Calculated properties

adlayer of atomic H on Al/Cu-terminated θ-CuAl2(101), A = 1.41 nm² by rev-vdW-DF2 (remark: the surface itself rearranges; lies above a mixture of thinner and denser layers in rev-vdW-DF2) → φ (coverage 10.7 nm⁻²) 4.50 eV, mean atoms-in-molecules (Bader) net charge per adsorbate at 10.7 per square nanometre -0.69 e, φ (coverage 12.8 nm⁻²) 4.51 eV, mean atoms-in-molecules (Bader) net charge per adsorbate at 12.8 per square nanometre -0.69 e